DFT results

AlAs, Al on the As site (Al(As)), net spin 2 μB at charge +2 and 3 μB at charge +1 | HISS (remark: one charge is never the lowest (negative U); such values missed their lab check) | FWHM at 0 K of the luminescence from electron capture by a centre of charge +2 0.33 eV
polar orthorhombic HfO2 (space group 29) with cation-site Sc at 6.25% and compensating O vacancies on 1.56% of the O sublattice, (111) film at +1% biaxial strain, one quasi-random Hf30Sc2O63 cell, uniform polarization reversal with oxygen crossing the cation planes, through Pbcm | HSE06 on r²SCAN+rVV10 geometries (remark: not checked against measurements) | transition-state energy for polarization switching, relative to the initial polar state 197.7 meV per formula unit
reaction IrF6* → IrF5* + F* on Si-terminated IrSi(011) (axes b < a < c) precovered with 3.8 N(CH3)2 per nm², 1.57 nm² cell | RPBE//rev-vdW-DF2 (remark: the layer rearranges into a higher form than its reference, and a lower one may exist; the clean surface's value is doubtful) | E_TS(covered) − E_TS(clean), both relative to the gas phase 0.72 eV
short-circuited metal-insulator-metal stack of hexagonal wurtzite GaN(0001) with NiO2-terminated LaNiO3(001) on both sides, 8 cation planes thick, cubic perovskite LaNiO3 strained to fit the film, single domain | PBEsol with a finer k-mesh on r²SCAN+rVV10 geometries (remark: the same calculation in HSE06 missed its lab check; an electrode reconstructed; an interface reacted; sensitive to spin; in GaN, electron barriers came out too high and hole barriers too low) | Φ_n (P pointing away from the interface) 0.93 eV | electron barrier Φ_e at the interface with positive bound polarization charge 0.87 eV | hole Schottky barrier height with polarization pointing away from the interface 0.99 eV | E_F − E_V at the interface that the polarisation points towards 1.05 eV
InGaZnO4 (space group P2/m), Al on Ga's site next to Li on Zn's site, with its cations ordered, net spin 2 μB at charge +1 and 1 μB at charge 0 | DFT-HSE06 (remark: the pair isn't bound at some charges; such values missed their lab check) | effective phonon energy at charge +1, +1/0 configuration coordinate 27 meV | E(q = 0, R_eq of q = +1) − E(q = 0, R_eq of q = 0) 1.14 eV | Huang–Rhys factor on the q = 0 potential energy surface, starting from the q = +1 structure 30 | effective phonon energy at charge 0, +1/0 configuration coordinate 34 meV
monoclinic HfO2, Ti–Lu defect pair (Ti(Hf)–Lu(Hf)), charge +2, spin 3/2, about C1 symmetry, nucleus: Lu with 7 O at 2.14 to 2.29 Å, part of the defect, 3.89 Å from the atom with the most spin | DFT-HSE06 | integrated spin magnetization in the atom's Voronoi volume -0.005 electrons | s-projected spin magnetization within the atom's PAW sphere -0.001 electrons | p-orbital spin population in the atom's PAW sphere -0.002 electrons | d contribution to the site's PAW-sphere spin magnetisation -0.009 electrons | atomic f spin population ρ_f (PAW sphere) 0.004 electrons
AlN, Li–B defect pair (Li(Al)–B(Al)), charge 0, spin 1, about C1 symmetry, nucleus: Al with 4 N at 1.87 to 1.91 Å, 4.57 Å from the atom with the most spin | r²SCAN on HSE06 geometries | ²⁷Al nuclear quadrupole coupling constant (NQCC) 4.71 MHz | integrated spin magnetization in the atom's Voronoi volume -0.005 electrons
interstitial fluorine in amorphous indium zinc oxide (In:Zn = 1:5), mean over sites | HISS (remark: a learned potential made the glass; not checked against measurements; a lower hop is often missed; one hop doesn't show how mobile it is) | minimum migration barrier for a single F hop in the -1 charge state 1.05 eV